Computed values

At the r²SCAN level, a neutral Co vacancy (next to 3 Co and 7 Zn) in CaCo5Zn7 in #5 (26-atom simulation cell) shows a density of states within about 0.4 eV of the Fermi energy of 0.479 states/eV per atom, a spin polarization near the Fermi level of -25.10 %, a total spin magnetic moment of the cell of 13.05 Bohr magnetons and a maximum local spin moment of 1.841 Bohr magnetons.